| crystal | symmetry | theory | remark | N(E) within ~0.2 eV of E$_{F}$ [states/eV per atom] | spin polarization P close to the Fermi level [%] | largest local magnetic moment (spin contribution) [μ_B] |
|---|---|---|---|---|---|---|
| BaMnSb | P4/nmm | DFT (LDA) | not the ground state | 0.906 | -70.37 | 3.490 |